{"formula": "Ni₆CoFe", "sg": "#63", "xc": "HSE06", "remark": "doubtful: the run may have ended in a false, metastable or unconverged electronic or spin state", "magnetization M [μ_B/atom]": 1.20}
{"formula": "Mn₂MgF₆(0001)", "sg": "#148", "case": "10.1 Å slab", "xc": "PBEsol+SOC", "magnetization M [μ_B/atom]": 1.11}